Simulation summary

At the LAK on r2SCAN geometries level, a Ga atom (neighbours O at 1.84, 1.85 and 1.87 Å; nearest metal Zn at 2.91 Å; 1.74 Å from the defect) with the most spin in its sphere at an O vacancy (charge +1; the missing O was bonded to 1 Ga and 3 Zn; nearest metals Ga at 1.7 Å, Zn at 1.9 Å, Zn at 2.5 Å, Zn at 2.7 Å and Ga at 3.2 Å) in amorphous gallium-zinc oxide (1:5 Ga:Zn) (remark: a learned potential made the glass; this form is never the stable one in HSE06) shows a net s spin on the atom (in its PAW sphere) of 0.108 electrons, a net p spin on the atom (in its PAW sphere) of 0.108 electrons and a net d spin on the atom (in its PAW sphere) of 0.003 electrons.
At the r2SCAN meta-GGA level, a Zn atom (neighbours O at 1.93, 1.94, 2.11 and 2.17 Å; H at 2.05 Å; nearest metal Zn at 2.87 Å; 2.05 Å from the defect) at interstitial H (charge 0; as H on metal; nearest metals Zn at 1.7 Å, Zn at 1.8 Å, Zn at 2.1 Å, Zn at 3.5 Å and Ga at 3.5 Å) in amorphous 2:1:3 indium-gallium-zinc oxide (remark: a learned potential made the glass; the structure isn't a minimum in HSE06; this form is never the stable one in HSE06) shows a net s spin on the atom (in its PAW sphere) of -0.003 electrons, a net p spin on the atom (in its PAW sphere) of 0.001 electrons and a net d spin on the atom (in its PAW sphere) of 0.019 electrons.